PBEsol run on cubic LuDyFe4 [#216], +2.4% biaxial strain in the (001) plane finished: total magnetic moment per atom = 0.2 μB/atom
PBEsol run on CrBiO4 [Cmcm] finished: total magnetic moment per atom = 0.2 μB/atom
PBE run on rhombohedral CoAl [#166], +1.5% uniaxial strain along [11-20] finished: total magnetic moment per atom = 0.3 μB/atom
PBE run on hexagonal LiRu3Si2 [#191] finished: total magnetic moment per atom = 0.2 μB/atom